First-principles data

With r2SCAN meta-GGA, we obtain for the (001) face of tetragonal NiPd5 (P4/mmm, No. 123) (terminated by Pd over Pd, Pd, Pd and Ni and, on the other side, terminated by Pd over Ni) a mean surface energy of 1.70 J/m² and a mean tensile surface stress averaged over directions of 1.8 N/m.
Calculations on the (100) surface of ZnSc2Se4 (Fd-3m) (ending in half a plane of Zn over Sc2Se4) with r2SCAN meta-GGA yield a mean surface energy of 0.53 J/m², a filled surface states above valence top of 0.21 eV and a mean tensile surface stress averaged over directions of 0.1 N/m.
Calculations on the (001) surface of Sc2MgPd4Al (P4/mmm) (ending in half a plane of Pd over ScAl and, on the other side, ending in half a plane of Pd over ScMg) with r2SCAN meta-GGA yield a mean surface energy of 1.69 J/m² and a mean tensile surface stress averaged over directions of 1.5 N/m.
With r2SCAN meta-GGA, we obtain for the (001) surface of Sm3OsO7 (Cmcm) (ending in 2 O over SmOs and, on the other side, ending in Sm2O3 over 2 O) a mean surface energy of 1.38 J/m², a filled surface states above valence top of 0.55 eV and a mean tensile surface stress averaged over directions of 0.1 N/m.
Calculations on the (101) surface of GdMn4Al8 (I4/mmm) (ending in half a plane of Al over Al and Mn2Al2 and, on the other side, ending in half a plane of Al over GdMn2Al2) with r2SCAN meta-GGA yield a mean surface energy of 1.59 J/m² and a mean tensile surface stress averaged over directions of 0.0 N/m.
Calculations on the (001) face of monoclinic BaPd2SnBi (P2_1/m, No. 11) (terminated by half a plane of Ba over Pd and, on the other side, terminated by half a plane of Ba over Sn) with r²SCAN+rVV10 yield a mean surface energy of 0.99 J/m² and a mean tensile surface stress averaged over directions of 0.2 N/m.
Calculations on the (10-10) face of hexagonal Mg5Pd2 (P6_3/mmc, No. 194) (terminated by 2 Mg over Mg and, on the other side, terminated by Mg over 2 Pd) with r2SCAN meta-GGA yield a mean surface energy of 1.00 J/m² and a mean tensile surface stress averaged over directions of 1.1 N/m.
With r2SCAN meta-GGA, we obtain for the (10-10) surface of CaIn2 (P63/mmc) (ending in Ca over In and, on the other side, ending in In over In) a mean surface energy of 0.99 J/m² and a mean tensile surface stress averaged over directions of 0.3 N/m.
Calculations on the (11-21) face of hexagonal Sm2Zn6Ge3 (P-62m, No. 189) (terminated by half a plane of Zn over Ge and, on the other side, terminated by half a plane of Zn over 4 Zn) with r2SCAN meta-GGA yield a mean surface energy of 1.08 J/m² and a mean tensile surface stress averaged over directions of 1.3 N/m.
Calculations on the (101) face of tetragonal YRh2Ge2 (I4/mmm, No. 139) (terminated by Y over Rh and, on the other side, terminated by Rh over Ge) with r2SCAN meta-GGA yield a mean surface energy of 1.69 J/m² and a mean tensile surface stress averaged over directions of 1.0 N/m.
Calculations on the (111) face of cubic In5S8 (F-43m, No. 216) (terminated by half a plane of S over In and, on the other side, terminated by half a plane of S over 3 In) with r2SCAN meta-GGA yield a mean surface energy of 0.30 J/m² and a mean tensile surface stress averaged over directions of 0.2 N/m.
With r2SCAN meta-GGA, we obtain for the (10-10) face of hexagonal YNiCu4 (P-6m2, No. 187) (terminated by YCu over Ni and, on the other side, terminated by Cu over 2 Cu) a mean surface energy of 1.54 J/m² and a mean tensile surface stress averaged over directions of 1.6 N/m.
With r²SCAN+rVV10, we obtain for the (0001) face of rhombohedral Ba2NiRh (R3m, No. 160) (terminated by Ba over NiRh) a mean surface energy of 0.29 J/m², a cleavage energy of 35.8 meV/Å² and a mean tensile surface stress averaged over directions of -0.2 N/m.
With r2SCAN meta-GGA, we obtain for the (101) face of monoclinic MgZn2Se3 (Cc, No. 9) (terminated by MgZn2Se3 over MgZn2Se3) a mean surface energy of 0.46 J/m² and a mean tensile surface stress averaged over directions of 0.2 N/m.
Calculations on the (101) face of tetragonal La7GaBi2N2 (I4/mmm, No. 139) (terminated by Bi over La and, on the other side, terminated by La over LaN, La and LaN) with r²SCAN+rVV10 yield a mean surface energy of 0.97 J/m² and a mean tensile surface stress averaged over directions of 1.2 N/m.
With r2SCAN meta-GGA, we obtain for the (111) face of A15 Nb3Pt (terminated by Pt over 3 Nb and, on the other side, terminated by 3 Nb over Pt) a mean surface energy of 2.58 J/m² and a mean tensile surface stress averaged over directions of 2.0 N/m.
Calculations on the (001) face of monoclinic ordered In0.25Ga0.75N (Cm, No. 8) (terminated by Ga over N and N and, on the other side, terminated by In over N) with r2SCAN meta-GGA yield a mean surface energy of 2.28 J/m² and a mean tensile surface stress averaged over directions of 1.1 N/m.
Calculations on the (001) surface of TbRh2B2C (I4/mmm) (ending in B over 2 Rh and, on the other side, ending in TbC over B) with r2SCAN meta-GGA yield a mean surface energy of 2.03 J/m² and a mean tensile surface stress averaged over directions of 1.4 N/m.
Calculations on the (001) face of tetragonal ordered Mg0.25Cd0.5Zn0.25Se (I-4, No. 82) (terminated by Mg (out of MgCd) over 2 Se and, on the other side, terminated by Cd (out of MgCd) over 2 Se) with r²SCAN+rVV10 yield a mean surface energy of 0.75 J/m², a filled surface states above valence top of 0.61 eV and a mean tensile surface stress averaged over directions of -0.4 N/m.
Calculations on the (0001) face of trigonal PtCuSn2 (P-3m1, No. 164) (terminated by Cu over Sn and, on the other side, terminated by Sn over Pt) with r2SCAN meta-GGA yield a mean surface energy of 1.22 J/m² and a mean tensile surface stress averaged over directions of 0.3 N/m.
With r2SCAN meta-GGA, we obtain for the (001) face of tetragonal EuRu2Si2 (I4/mmm, No. 139) (terminated by Eu over Si and, on the other side, terminated by Si over 2 Ru) a mean surface energy of 1.36 J/m² and a mean tensile surface stress averaged over directions of -0.1 N/m.
With r2SCAN meta-GGA, we obtain for the (100) face of tetragonal ordered CoGa0.75Al0.25 (P4/mmm, No. 123) (terminated by half a plane of Co over Ga3Al) a mean surface energy of 2.33 J/m² and a mean tensile surface stress averaged over directions of 2.1 N/m.
Calculations on the (001) surface of V3O5 (P2/c) (ending in 2 O over 2 V, O, O, 2 V, O, O, 2 V, 2 O, 2 O, 2 O, 2 V and 2 O and, on the other side, ending in 2 O over 2 O and 2 V) with r²SCAN+U yield a mean surface energy of 1.24 J/m² and a mean tensile surface stress averaged over directions of 0.2 N/m.
Calculations on the (100) face of monoclinic CaWB3 (P2_1/m, No. 11) (terminated by half a plane of B over Ca and, on the other side, terminated by half a plane of B over B) with r2SCAN meta-GGA yield a mean surface energy of 1.90 J/m² and a mean tensile surface stress averaged over directions of 2.1 N/m.
With r2SCAN meta-GGA, we obtain for the (001) face of tetragonal Dy2MgGe2 (P4/mbm, No. 127) (terminated by MgGe2 over 2 Dy and, on the other side, terminated by 2 Dy over MgGe2) a mean surface energy of 1.76 J/m² and a mean tensile surface stress averaged over directions of 0.3 N/m.
Calculations on the (100) face of B2 VRu (Pm-3m, No. 221) (terminated by Ru over V and, on the other side, terminated by V over Ru) with r2SCAN meta-GGA yield a mean surface energy of 2.64 J/m² and a mean tensile surface stress averaged over directions of 2.5 N/m.
With r2SCAN meta-GGA, we obtain for the (011) face of orthorhombic YCo3P2 (Pmmn, No. 59) (terminated by P over Co and Co3P and, on the other side, terminated by Y2Co over P) a mean surface energy of 1.90 J/m² and a mean tensile surface stress averaged over directions of 0.3 N/m.
Calculations on the (101) face of tetragonal BaAl4 (I4/mmm, No. 139) (terminated by Al over Al and Al and, on the other side, terminated by Ba over Al) with r2SCAN meta-GGA yield a mean surface energy of 0.95 J/m² and a mean tensile surface stress averaged over directions of 1.0 N/m.
Calculations on the (110) surface of C10H12FeN6O2PdS4 (P-1) (ending in H over half a plane of H, C, H, HO, S and C and, on the other side, ending in H over C, H, HN, C, half a plane of H, C, H, C, HN and C) with r²SCAN+rVV10 yield a mean surface energy of 0.17 J/m², a cleavage energy of 21.1 meV/Å² and a mean tensile surface stress averaged over directions of 0.1 N/m.
With r2SCAN meta-GGA, we obtain for the (100) face of tetragonal Hf4CoP (P4/mcc, No. 124) (terminated by P over Hf and, on the other side, terminated by Hf over Hf and Co) a mean surface energy of 1.97 J/m² and a mean tensile surface stress averaged over directions of 0.7 N/m.
With r2SCAN meta-GGA, we obtain for the (110) face of tetragonal La5Ru2Sn (I4/mcm, No. 140) (terminated by La4Ru2 over Ru and, on the other side, terminated by Ru over 2 La) a mean surface energy of 0.87 J/m² and a mean tensile surface stress averaged over directions of 0.4 N/m.
Calculations on the (110) surface of BaRhIn3 (Cmmm) (ending in In over In and Ba and, on the other side, ending in In over Ba) with r2SCAN meta-GGA yield a mean surface energy of 0.85 J/m² and a mean tensile surface stress averaged over directions of 0.2 N/m.